Formula & Symmetry & Case & Functional & Remark & Net magnetic moment [μB per atom] \\
\hline
VFePtPd (100) & I-4m2, no. 119 & film thickness 7.5 Å & GGA-PBEsol & doubtful & 0.3 \\
LaPuBr6 & P-3, no. 147 & - & PBEsol+SOC & - & 0.6 \\
Cs4RhO4 & C2/m, no. 12 & - & AM05 & - & 0.3 \\
Co2Ni3Cu2 & I4mm & (100) surface, 6.1 Å film & GGA-PBEsol & - & 0.8 \\
ScMnGe (001) & P4/nmm, no. 129 & film thickness 13.4 Å & GGA-PBEsol & - & 0.7 \\
MnIr4 & I4/m, no. 87 & - & r2SCAN+SOC & not the ground state & 0.7 \\
UCoP2 (100) & P4/nmm, no. 129 & film thickness 7.3 Å & SCAN+rVV10 & doubtful & 0.4 \\
TlCrO2Cl2 & Pmm2, no. 25 & - & r2SCAN+rVV10 & - & 0.5 \\
Fe4Rh5Zn (110) & P4/mmm, no. 123 & film thickness 6.3 Å & GGA-PBEsol & - & 1.7 \\
FeIr4Rh3 & C2/m & (010) surface, 4.0 Å film & r²SCAN & doubtful & 0.2 \\
MnFe2Ni3 & Amm2, no. 38 & - & HSE & - & 2.0 \\
Fe2CoNi & R3m & (11-20) surface, 7.4 Å film & HISS & - & 2.3 \\
MgScTi4Co6 & I4/mmm, no. 139 & - & GGA-PBEsol & - & 0.2 \\
Mg2VI6 & C2/m & sheet, 2 layers & HSE06+D3(BJ) & - & 0.3 \\
double perovskite Ca2CrSbO6 (010) & - & film thickness 11.0 Å & GGA-PBEsol & - & 0.2 \\
NbNi8 & - & thin (100)-oriented layer, ~11 Å thick ({110} of the parent cubic lattice), outermost Ni replaced by Pd & GGA-PBEsol & - & 0.2 \\